First-principles data

Compound; Space group; Method; Remark; Mixing enthalpy with respect to Pm-3n Nb3Si and Pm-3n Ta3Si [meV/atom]
Ta2NbSi; Ama2, no. 40; TM; doubtful: the cell and its end members may not have kept one structure; 1.207